Calculated properties

## amorphous Si83La12Ti5 oxide
r²SCAN with HSE06's shift results
remark: a learned potential made the glass
index of refraction (n) for 633 nm light: 1.594

## amorphous Al$_{19.3}$Zr$_{12.2}$Hf$_{7.9}$O$_{43.6}$N$_{17}$
r²SCAN with HSE06's shift results
remark: a learned potential made the glass
computed Tauc gap: 3.87 eV
index of refraction (n) for 633 nm light: 2.134

## amorphous germanium-arsenic-tellurium-selenium (14 at.% Ge, 27 at.% As, 48.4 at.% Te and 10.6 at.% Se)
a learned potential results
mass density: 5.073 g/cm3
number density: 30.40 atoms/nm³
mean coordination number (MCN): 2.62

## amorphous Co68P16Y16
r2SCAN meta-GGA results
remark: a learned potential made the glass
mass density: 7.057 g/cm3
average CN: 11.6
average nearest-neighbor bond length: 2.655 Å
formation energy: -0.279 eV/atom

## amorphous Si83Zr17 oxynitride with 83% N
r²SCAN+rVV10 results
remark: a learned potential made the glass
mass density: 3.473 g/cm3
modulus of elasticity: 203 GPa
average cation CN: 4.30
average nearest-neighbor bond length: 1.831 Å
formation energy: -1.46 eV/atom

## amorphous Ge35As33Te32
r²SCAN+rVV10 results
remark: a learned potential made the glass
mass density: 5.288 g/cm3
modulus of elasticity: 32.7 GPa
average CN: 3.04
average nearest-neighbor bond length: 2.573 Å
formation energy: 0.0851 eV/atom

## amorphous SiB$_{0.186}$C$_{0.243}$ (2.531 g/cc)
r²SCAN+rVV10 results
remark: a learned potential made the glass
modulus of elasticity: 159 GPa
average nearest-neighbor bond length: 2.133 Å
formation energy: 0.291 eV/atom
hydrostatic pressure: -0.92 GPa

## amorphous In47Zn26Sn17Zr10 oxide
r²SCAN with HSE06's shift results
remark: a learned potential made the glass
index of refraction (n) for 633 nm light: 2.108

## amorphous As22Ge17S37Se24
r2SCAN meta-GGA results
remark: a learned potential made the glass
static dielectric constant: 8.01

## amorphous Hf59Y31Ta10 oxide
r²SCAN+rVV10 results
remark: a learned potential made the glass
mass density: 8.124 g/cm3
modulus of elasticity: 130 GPa
average cation CN: 6.49
average nearest-neighbor bond length: 2.167 Å
formation energy: -3.71 eV/atom

## amorphous germanium-arsenic-tellurium (37 at.% Ge, 24 at.% As and 39 at.% Te)
r²SCAN+rVV10 results
remark: a learned potential made the glass
mass density: 5.294 g/cm3
modulus of elasticity: 29.6 GPa
average CN: 3.00
average nearest-neighbor bond length: 2.601 Å
formation energy: 0.0803 eV/atom

## amorphous In54Sn24Hf17Al5 oxide
r²SCAN+rVV10 results
remark: a learned potential made the glass
mass density: 7.110 g/cm3
modulus of elasticity: 120 GPa
average cation CN: 5.75
average nearest-neighbor bond length: 2.113 Å
formation energy: -2.20 eV/atom

## amorphous Zn-Si-W-Hf-O (cation ratio Zn:Si:W:Hf = 63:14:14:9)
r²SCAN with HSE06's shift results
remark: a learned potential made the glass
computed Tauc gap: 3.85 eV
index of refraction (n) for 633 nm light: 1.953

## amorphous Sb55Ge8S37
r²SCAN with HSE06's shift results
remark: a learned potential made the glass; this method failed a lab check: Tauc gap, between like materials
computed Tauc gap: 0.629 eV

## amorphous Al-Si-O (cation ratio Al:Si = 65:35)
r2SCAN meta-GGA results
remark: a learned potential made the glass
static dielectric constant: 6.87

## amorphous antimony-tellurium-selenium (40 at.% Sb, 28 at.% Te and 32 at.% Se)
r²SCAN with HSE06's shift results
remark: a learned potential made the glass; this method failed a lab check: Tauc gap, between like materials
computed Tauc gap: 0.934 eV

## amorphous Ge30Sb28S33Te9
r²SCAN with HSE06's shift results
remark: a learned potential made the glass; this method failed a lab check: Tauc gap, between like materials
computed Tauc gap: 0.686 eV

## amorphous B46H27N27 at 2.744 g/cm³
r²SCAN with HSE06's shift results
remark: a learned potential made the glass; this method failed a lab check: refractive index
index of refraction (n) for 633 nm light: 2.526

## amorphous germanium-arsenic-tellurium (5 at.% Ge, 45 at.% As and 50 at.% Te)
r²SCAN with HSE06's shift results
remark: a learned potential made the glass
index of refraction (n) for 1550 nm light: 4.132

## amorphous Al-Zn-Sn-O (cation ratio Al:Zn:Sn = 40:39:21)
r²SCAN with HSE06's shift results
remark: a learned potential made the glass
index of refraction (n) for 633 nm light: 1.893

## amorphous arsenic-antimony-tellurium (22 at.% As, 21 at.% Sb and 57 at.% Te)
r²SCAN+rVV10 results
remark: a learned potential made the glass
mass density: 5.684 g/cm3
modulus of elasticity: 21.1 GPa
average CN: 2.60
average nearest-neighbor bond length: 2.785 Å
formation energy: 0.0588 eV/atom

## amorphous Si$_{29.3}$Y$_{12}$O$_{22.9}$N$_{35.8}$
r²SCAN with HSE06's shift results
remark: a learned potential made the glass
computed Tauc gap: 4.44 eV
index of refraction (n) for 633 nm light: 1.999

## amorphous (Ti$_{0.88}$Hf$_{0.12}$)O$_{2}$
r2SCAN meta-GGA results
remark: a learned potential made the glass
static dielectric constant: 29.1

## amorphous SiC$_{0.093}$N$_{0.759}$ (2.751 g/cc)
r2SCAN meta-GGA results
remark: a learned potential made the glass
static dielectric constant: 10.7